- R-3m MgCN2(01-12) on Pm-3m CsPbF3(100): r2SCAN+rVV10 work of interfacial separation 0.604 J m⁻², shortest interfacial contact distance 2.02 Å, interface dipole potential 2.50 eV
- P63mc CdSe(0001)A covered by P6/mmm TaB2(10-11): r2SCAN+rVV10 shortest interfacial contact distance 2.00 Å, interface dipole potential -0.374 eV
- Pmmn TaNi3(001) on I4/mcm Zr2Si(101): r2SCAN+rVV10 work of interfacial separation 4.14 J m⁻², shortest interfacial contact distance 2.20 Å, Φ(TaNi3) − Φ(Zr2Si) 1.60 eV
- R-3m Bi2GeTe4(0001) on Pnma SrV2O6(100): r2SCAN+rVV10 work of interfacial separation 0.167 J m⁻², shortest interfacial contact distance 2.89 Å, interface dipole potential -1.47 eV
- F-43m BN(100) on P4mm BaTiO3(100): r2SCAN+rVV10 with HSE06 band edges valence band offset of BN with respect to BaTiO3 1.42 eV, conduction band offset of BN with respect to BaTiO3 3.93 eV
- Cr3FeAs4 [P2/m], (10-1)-oriented surface: r²SCAN surface energy γ 1.14 J m⁻²
- Fm-3m TiN(100) covered by C2 Ni5Ge3(100): r2SCAN+rVV10 work of interfacial separation 2.30 J m⁻², shortest interfacial contact distance 1.87 Å, Φ(Ni5Ge3) − Φ(TiN) 2.03 eV
- W(110)/LaScO3(010) (orthorhombic perovskite structure): r2SCAN+rVV10 (remark: this method failed a lab check: a work of adhesion's change between two substrates) contact angle θ 121 °
- MoSTe/ZrSeS bilayer: HSE06 with r2SCAN's spin-orbit shift (remark: unreliable, as it has next to no gap) computed energy gap of ZrSeS 1.38 eV, computed energy gap of MoSTe 1.49 eV
- P21/c LaTaO4(001) on top of Fd-3m Si(110), coincidence cell 2: r2SCAN+rVV10 with HSE06 band edges valence band offset of LaTaO4 with respect to Si -3.11 eV, conduction band offset of LaTaO4 with respect to Si 0.775 eV
- PtSTe/ZrSe2 bilayer: r2SCAN+rVV10 (remark: unreliable, as it has next to no gap) binding energy between the layers 15.1 meV/Å², separation between the two sheets 3.58 Å, interface dipole energy -0.283 eV
- I41/a SrWO4(001) covered by P4/mmm CoPt(001): r2SCAN+rVV10 (remark: this method failed a lab check: work of separation) work of interfacial separation 1.15 J m⁻²